Formula & System & Method & Remark & ²H quadrupole coupling constant C_Q [MHz] & η$_{Q}$ \\
\hline
a-In–Ga–Zn–O with cation ratio In:Ga:Zn = 2:1:1 & H atom (neighbours Zn at 1.72 Å (which has 4 O), Zn at 1.81 Å (5 O), In at 2.07 Å (5 O); nearest O at 2.43 and 2.49 Å) at interstitial H (charge -1; as H on metal; nearest metals Zn at 1.7 Å, Zn at 1.8 Å, In at 2.1 Å, In at 3.1 Å and In at 3.3 Å) & r2SCAN & such values missed their lab check, which had only other elements; a learned potential made the glass; usually not the lowest form at this charge & -0.041 & 0.18 \\
low-density a-InGaZnO$_{4}$ model with ρ = 5.53 g·cm⁻³ & H atom (of a hydroxyl; nearest O at 0.987 and 1.80 Å; its O has Zn at 1.96 Å (which has 5 O), In at 2.14 Å (5 O)) at interstitial H (charge -1; as a hydroxyl; nearest metals Zn at 2.3 Å, In at 2.6 Å, Zn at 2.9 Å, In at 2.9 Å and Ga at 2.9 Å) & r2SCAN & such values missed their lab check, which had only other elements; a learned potential made the glass; metals trap two of the electrons, and in HSE06 such forms are almost never as stable as charge +1 & 0.229 & 0.04 \\
amorphous In-Ga-Zn oxide (In:Ga:Zn = 2:1:2) & H atom (of a hydroxyl; nearest O at 0.985 and 1.74 Å; its O has In at 2.08 Å (which has 4 O), In at 2.15 Å (6 O)) at interstitial H (charge +1; as a hydroxyl; nearest metals Ga at 2.4 Å, In at 2.4 Å, In at 2.7 Å, Zn at 2.8 Å and Zn at 3.0 Å) & HSE06 on r²SCAN geometries & such values missed their lab check, which had only other elements; a learned potential made the glass & 0.233 & 0.07 \\
a-In–Ga–Zn–O with cation ratio In:Ga:Zn = 1:3:6 & H atom (neighbours Ga at 1.60 Å (which has 3 O), Zn at 1.91 Å (3 O); nearest O at 2.45 and 2.60 Å) at interstitial H (charge -1; as H on metal; nearest metals Ga at 1.6 Å, Zn at 1.9 Å, Zn at 2.6 Å, Ga at 2.7 Å and Ga at 3.1 Å) & r2SCAN & such values missed their lab check, which had only other elements; a learned potential made the glass; usually not the lowest form at this charge & 0.074 & 0.05 \\